InGa2Al3As6 in P1, no. 1, C substitutional on As (site 4 of 6), 1 of 12 replaced | GGA-PBE | substitution energy: 2.8 eV
mercury(II) telluride in P3_221, no. 154, In substitutional on Hg, 1 of 12 replaced | GGA-PBE | substitution energy: 0.1 eV
Li2TaNbO6 in R3, Ti substituting for Ta, 1 in 4 | GGA-PBEsol | substitution energy: 2.4 eV
WMoS4 in P-6m2, no. 187, Nb substitutional on Mo, (0001)-oriented, in-plane biaxial strain of +2%, 1 of 4 sites doped | PET-OMat-S+D3(BJ) (machine-learned potential) | substitution energy: -0.6 eV
BaInBO3F2 in P-62c, no. 190, Si substitutional on B, 1 of 6 replaced | SevenNet-0 (machine-learned potential) | substitution energy: -0.4 eV
ZrPt2Se6 in P-3m1, no. 164, P substitutional on Se (site 2 of 3), 1 of 24 replaced | rev-vdW-DF2 | substitution energy: 0.6 eV
LaBC in I4mm, no. 107, Lu substitutional on La, 1 of 8 replaced | GGA-PBEsol | substitution energy: -0.3 eV
Ta2W2CN3 in Cmm2, no. 35, Hf substitutional on W, 1 of 8 replaced | LDA (remark: doubtful) | substitution energy: -2.9 eV
TaNbC2 in R-3m, no. 166, P substitutional on C, 1 of 14 replaced | SCAN (remark: doubtful: it includes the strain energy of another functional's geometry) | substitution energy: 1.6 eV
Ge3Si3N8 in C2, B substituting for Si (site 2 of 2), 1 in 6 | GGA-PBE | substitution energy: 2.7 eV
TaNb3CN3 in P4mm, no. 99, W substitutional on Ta, 1 of 4 replaced | PET-OMat-S (machine-learned potential) | substitution energy: 2.0 eV
MgCd5Te6 in P3m1, no. 156, Cu substitutional on Cd (site 4 of 5), 1 of 15 replaced | PET-OMat-S (machine-learned potential) | substitution energy: 1.0 eV
Cu in Fm-3m, Ag substituting for Cu, 1 in 27 | PET-OMat-S (machine-learned potential) | substitution energy: 0.5 eV
Ti2CrCN2 in P-3m1, no. 164, O substitutional on C, 1 of 4 replaced | GGA-PBEsol | substitution energy: -3.7 eV
BiSb3Se3Te3 in P1, As substituting for Sb (next to 2 Se and 4 Te), 1 in 9 | PBEsol+D3 (remark: doubtful: it includes the strain energy of another functional's geometry) | substitution energy: 0.5 eV
Sn6C5Ge in P3m1, no. 156, N substitutional on C (site 5 of 5), 1 of 15 replaced | r²SCAN+rVV10 | substitution energy: -0.3 eV